Formula, Case, Theory, Remark, Equilibrium charge state for EF = E_VBM of a-Al2O3 [e], Thermodynamically stable charge state for EF at the a-Al2O3 CBM [e]
interstitial H near the a-Al2O3/a-SiO2 interface, "4.7 Å into the amorphous SiO2 from interface 1, bonded to 1 O at charge +1, bonded to 1 Si at charge -1", HISS, one site in one model; shallow levels aren't counted; includes a wider rearrangement of the stack, 1, -1